{"formula": "CoMn2Se4", "sg": "C2/m", "xc": "r2SCAN", "log moment slope with log volume": 0.49, "hydrostatic bulk modulus [GPa]": 72.9}